Computed values

Sn3SeTe2 in P-3m1, no. 164 (under 2 GPa) was studied in DFT (PBEsol), where its a-axis length equals 4.322 Å, its c equals 10.51 Å, its ρ equals 6.742 g cm⁻³, its average nearest-neighbor distance ⟨d_NN⟩ equals 3.027 Å, its minimum distance from Te to its nearest neighbors equals 3.095 Å and its longest Te bond length in the first coordination shell equals 3.097 Å.

Cu2FeSn in Amm2 (at 6 GPa) was studied in DFT (PBE), where its a-axis length equals 4.342 Å, its b-axis lattice constant equals 5.344 Å, its c equals 9.442 Å, its ρ equals 9.144 g cm⁻³, its average nearest-neighbor distance ⟨d_NN⟩ equals 2.583 Å and its minimum distance from Cu to its nearest neighbors equals 2.499 Å.

CuNbO3 in R-3c, no. 167 ((0001) in-plane biaxial strain of +2%) was studied in DFT (PBE), where its a-axis length equals 5.314 Å, its c equals 14.07 Å, its ρ equals 5.920 g cm⁻³, its average nearest-neighbor distance ⟨d_NN⟩ equals 2.030 Å, its minimum distance from O to its nearest neighbors equals 2.029 Å and its longest O bond length in the first coordination shell equals 2.034 Å.

Within r2SCAN meta-GGA, CuNi3Zn4 in I4/mmm, no. 139 ((001) in-plane biaxial strain of +0.8%) is found to have an a-axis length of 5.351 Å, a c of 6.634 Å, a ρ of 8.763 g cm⁻³, an average nearest-neighbor distance ⟨d_NN⟩ of 2.516 Å, a minimum distance from Cu to its nearest neighbors of 2.516 Å and a longest Cu bond length in the first coordination shell of 2.675 Å.

Within r2SCAN meta-GGA, HfSiC2 in P3m1, no. 156 is found to have an a-axis length of 3.298 Å, a c of 22.19 Å, a ρ of 7.330 g cm⁻³ and an average nearest-neighbor distance ⟨d_NN⟩ of 1.980 Å.

GeSiO4 in Cmmm, no. 65 (under uniaxial strain of +2.4% in the [100] direction) was studied in DFT (PBE), where its a-axis length equals 6.273 Å, its b-axis lattice constant equals 6.222 Å, its c equals 2.778 Å, its ρ equals 5.045 g cm⁻³, its average nearest-neighbor distance ⟨d_NN⟩ equals 1.837 Å and its minimum distance from O to its nearest neighbors equals 1.798 Å.

In2GaAlN4 in Cm, no. 8 was studied in DFT (PBE), where its a-axis length equals 12.36 Å, its b-axis lattice constant equals 3.361 Å, its c equals 5.865 Å, its ρ equals 5.886 g cm⁻³, its average nearest-neighbor distance ⟨d_NN⟩ equals 1.989 Å and its β (conventional cell) equals 117.7 °.

Within DFT (PBE), HfZrNbN3 in Imm2, no. 44 ((100) in-plane biaxial strain of +1.5%) is found to have an a-axis length of 3.162 Å, a b-axis lattice constant of 4.571 Å, a c of 9.795 Å, a ρ of 9.493 g cm⁻³, an average nearest-neighbor distance ⟨d_NN⟩ of 2.250 Å and a minimum distance from Zr to its nearest neighbors of 2.272 Å.